DFT results

compound & space group & system & method & remark & result \\
\hline
N dangling bond (backed by two Si) near the interface of nitrided SiO2 on Si0.75Ge0.25(110) strained to Si & - & 0.3 Å into the amorphous SiO2 from interface 2, total charge +1, reaction: N-H → bare N + H in a nearby bond & r²SCAN + harmonic transition-state theory & one path at one site in one model; the bonds that change differ from those named; a carrier stays in the bands, so the reacting atoms have another charge; only H's modes are counted; no tunnelling; not checked against measurements & forward kinetic isotope effect, k$_H$/k$_D$, at 125 °C 4.6; forward kinetic isotope effect, k$_H$/k$_D$, at 400 °C 2.6 \\
Al2O3 on Al0.25Ga0.75N(0001) & - & O atom (bonded to 3 Al at 1.78 to 2.00 Å; 6.4 Å from the defect's centre; 5.0 Å into the amorphous Al2O3 from the interface at the Ga face (0001) of Al0.25Ga0.75N) at an O vacancy (charge +1; spin moment 1 μB; 3.2 Å into the amorphous Al2O3 from the interface at the N face (000-1) of Al0.25Ga0.75N) in a stack & DFT-HSE06 & one small model of the interface; the glass has partly ordered & ground-state intrinsic atomic orbital (IAO) charge on the oxygen atom -0.90 e \\
indium phosphide & - & Mo dopant on an In site (Mo$_{\mathrm{In}}$) & DFT-HSE06 & - & highest stable charge state 1 e; minimum stable charge q$_{min}$ 0.00 e \\
1T-hafnium disulfide & - & Cr dopant on a Hf site (Cr$_{\mathrm{Hf}}$) & DFT-HSE06 & this method missed its lab check & highest stable charge state 0.00 e; minimum stable charge q$_{min}$ -1 e \\
gas-phase dissociative ionization e⁻ + BMe2I → BMe2⁺ + I + 2 e⁻ & - & - & B2GP-PLYP-D3(BJ)//ωB97X-D3(BJ) & not checked against measurements & thermodynamic threshold (T = 0 K) 9.65 eV \\
Cu_n (n = 6) on a fluorinated α-Al$_2$O$_3$(0001) slab with 15.3 bridging F per nm² & - & minimum-energy piled-up or vertical arrangement & r²SCAN+rVV10 & - & shortest intracluster Cu–Cu distance 2.27 Å; distance to the nearest surface F atom 2.17 Å; Bader charge transfer from the cluster to the support (positive when the cluster loses electrons) 0.08 e; Hirshfeld-partitioned net spin moment on the supported cluster 0.0 Bohr magnetons; cluster/support interaction energy with the isolated cluster kept at its adsorbed geometry (positive for attraction) 0.67 eV \\
exit-channel complex of the gas-phase WOF$_4$ + SiH$_4$ → WO(SiH$_3$)F$_3$ + HF silylation & - & S = 0 & ωB97X-D3(BJ) & - & H–F distance (bond formed in the reaction) 0.94 Å; Mayer bond order of the new H–F bond made by the reaction 0.91 \\
titanium carbide & Fm-3m, no. 225 & interstitial H diffusion, 1 × 10⁵ Pa H$_2$, excl. tunneling, ideal dilute solution assumed with no compound forming & RPBE + harmonic transition-state theory on rescaled r²SCAN geometries and vibrations & not checked against measurements & base-10 logarithm of the permeability in atoms per meter per second at 100 °C -1.1; base-10 logarithm of the permeability in atoms per meter per second at 400 °C 8.1; base-10 logarithm of the permeability in atoms per meter per second at 800 °C 12.4 \\
rhodium & Fm-3m, no. 225 & (110) biaxial tension, equal in-plane strains, zero out-of-plane normal stress & DFT-PBEsol & - & average in-plane true stress at 0.8% biaxial strain 4.81 GPa; average in-plane true stress at 2% biaxial strain 11.4 GPa; average in-plane true stress at 4% biaxial strain 20.6 GPa; average in-plane true stress at 6% biaxial strain 27.7 GPa; average in-plane true stress at 8% biaxial strain 33.0 GPa \\
the gas-phase silylation Ru(dmpd)2 + SiH4 → Ru(SiH3)(dmpd) + Hdmpd & - & Hdmpd: 2,4-dimethyl-1,3-pentadiene, dmpd: 2,4-dimethylpentadienyl & transition-state theory with Eckart tunneling on r²SCAN-D4//ωB97X-D3(BJ) & not checked against measurements; in ωB97M-V at 300 °C it's limited by the products' separation, so only an upper bound; part of the path wasn't followed, so the barrier may be higher & log10 of the high-pressure-limit rate constant (cm³ molecule⁻¹ s⁻¹) at 100 °C -30.7; log10 of the high-pressure-limit rate constant (cm³ molecule⁻¹ s⁻¹) at 200 °C -25.1; log10 of the high-pressure-limit rate constant (cm³ molecule⁻¹ s⁻¹) at 300 °C -21.5; log10 of the high-pressure-limit rate constant (cm³ molecule⁻¹ s⁻¹) at 400 °C -19.0 \\
an isolated pair of neutral Sn and Xe atoms & - & lowest electronic state found & scalar-relativistic r²SCAN & - & energy of the next electron configuration found above the lowest at 0.35 Å separation 0.64 eV; energy of the next electron configuration found above the lowest at 0.45 Å separation 0.98 eV; energy of the next electron configuration found above the lowest at 0.6 Å separation 0.28 eV; energy of the next electron configuration found above the lowest at 0.7 Å separation 0.02 eV; energy of the next electron configuration found above the lowest at 0.8 Å separation 0.07 eV; energy of the next electron configuration found above the lowest at 0.9 Å separation 0.19 eV \\
amorphous In-Ga-Zn oxide (In:Ga:Zn = 1:3:2) & - & Zn atom (bonded to 4 O at 1.93 to 1.94 Å), defect-free, quenched sample 5 & r²SCAN with semicore states & such values missed their lab check; a learned potential made the glass & ⁶⁷Zn C_Q 11.9 MHz \\
CH$_3$C adsorbate on the Si termination of TiSi(210) (axis convention b < c < a) & - & - & optB88-vdW//rev-vdW-DF2 & the same calculation in rev-vdW-DF2 missed its lab check & ΔE$_{form}$ (ref. CH$_4$(g) and H$_2$(g)) 1.66 eV \\
CH$_2$CCHCH* + O* → CHCHCCH* + OH* step on the (10-15) surface of Ru & - & - & r²SCAN+rVV10//rev-vdW-DF2 & not checked against measurements & reaction energy at infinite separation of the adsorbed species 0.08 eV \\
am-SiO$_2$ with a surface OH concentration of 4.1 per nm² & - & N atom (in a molecule with no bond to the surface; bonded to 2 C and Ta; one of 4 alike) of intact adsorbed Ta(NMe2)5, coverage 0.69 × 10¹⁴ cm⁻² & PBEsol ΔSCF on r²SCAN+rVV10 geometries & not checked against measurements; one small patch, and a learned potential made the glass; the surface is metastable, as it has a lower form; at best metastable, as a reacted form is lower & core-level N 1s binding-energy shift (relative to N bonded to 2 C and Ta in gaseous Ta(NMe2)5, 1.45, 1.45 and 2.04 Å from its heavy neighbours) -0.10 eV \\
cobalt & P6$_3$/mmc, no. 194 & H atoms randomly occupying interstitial sites, defect-to-lattice-site ratio 12.0:100, initial spin moments aligned parallel & DFT-PBEsol & - & N(E$_F$) 0.75 states/(eV atom) \\
2 atomic planes of hcp Ti(0001) sandwiched between two fcc Rh(111) electrodes & - & stack listed bottom to top, 16:13:16 surface unit cells, maximum strain 1%, twist between close-packed rows of successive crystals 14° then 14°, leads twinned & RPBE & the same calculation in r2SCAN missed its lab check; an idealized interface; a lower structure may exist & W$_{ad}$ of the Ti/upper Rh interface 4.59 J/m^2 \\
bare Cu(111) & - & reaction Hf(NMe2)4 → Hf(NMe2)3* + NMe2* (Hf(NMe2)4 = tetrakis(dimethylamido)hafnium) at a full inhibitor layer of (dimethylamino)dimethyl(octyl)silane (bound by SiMe2(nOct)(NMe2) → SiC12H28N* + ½ H2; 1.3 per nm²), 1.48 nm² cell & optB88-vdW//r²SCAN+rVV10 & not checked against measurements; the inhibitors move aside, over an unknown barrier & reaction energy to the adsorbed products, relative to the separated reactants 0.58 eV \\
gaseous Nb(NH2)3 & - & name: triamidoniobium & ωB97X-D3(BJ) & - & centre-to-ligand Nb–N distance 1.992 Å; min ∠N-Nb-N 113 °; largest ∠N–Nb–N 128 ° \\
thermal TiSi$_2$ ALD with Ti(CH$_3$)Cl$_3$ as the precursor followed by SiHCl$_3$ and then H$_2$ as co-reactants on the Si-terminated (111) face of C54 TiSi$_2$ & - & doses: 10 Pa for 2 s then 100 Pa for 10 s then 100 Pa for 10 s, with 5 s purges & a mean-field microkinetic model on r²SCAN+rVV10//rev-vdW-DF2 (worse than guessing on published processes) & this model missed its lab check; the model has no sink for the precursor's carbon, so any that stays limits growth; saturation is unsure, as dense layers rebuild the surface; no growth of TiSi2, with solid SiC favoured; that may be false, as this functional puts deposition too far uphill & net Si GPC at 300 °C -0.046 atoms/nm²; net Ti GPC at 300 °C -0.024 atoms/nm² \\
LiGe & I4$_1$/amd, no. 141 & r2SCAN-relaxed structure & DFT-HSE06 & - & ρλ along the a axis at constant λ 17.4 ×10⁻¹⁶ Ω m²; ρ₀λ product along c (constant mean free path approximation) 22.7 ×10⁻¹⁶ Ω m²; resistivity scaling figure of merit ρλ (constant-λ approximation, from orientation-averaged σ) 18.9 ×10⁻¹⁶ Ω m² \\
amorphous InGaZnO4 & - & O atom (bonded to 1 In, 1 Ga and 1 Zn; 3.12 Å from the defect) at interstitial H (charge -1; as a hydroxyl; nearest metals Zn at 2.4 Å, Zn at 2.5 Å, Ga at 2.5 Å, Ga at 2.5 Å and In at 2.8 Å) & HSE06 on r²SCAN geometries & such values missed their lab check; a learned potential made the glass; metals trap two of the electrons, and in HSE06 such forms are almost never as stable as charge +1 & C_Q (e²qQ/h) of ¹⁷O 5.52 MHz \\
hydroxylated monoclinic ZrO2(-111), with 4.5 bridging OH per nm² & - & tetrakis(dimethylamido)zirconium adsorbed on a full inhibitor layer of (dimethylamino)trimethylsilane (bound by SiMe3(NMe2) + H* → SiC3H9* + C2H7N; 3.0 per nm²), 1.33 nm² cell, gas at 10 Pa & transition-state theory on ωB97M-V//r²SCAN+rVV10 & not checked against measurements; with estimated vibrations & log10 of the fractional coverage of physisorbed or chemisorbed intact molecules in equilibrium with the gas at 250 °C, not counting reactions -8.2 \\
B2 ruthenium aluminide & Pm-3m, no. 221 & Co dopant on an Al site (Co$_{\mathrm{Al}}$) & RPBE & not checked against measurements & relaxation volume -1.6 Å³; m$_{loc}$ (solute) 1.8 Bohr magnetons; ΔM$_{tot}$ (defective minus pristine cell) 2.9 Bohr magnetons; formation energy sensitivity to equibiaxial tensile strain in the (001) plane, ∂E$_{form}$/∂ε 21 meV/%; strain coefficient of the formation energy for uniaxial stress along [100], tension positive 7 meV/% \\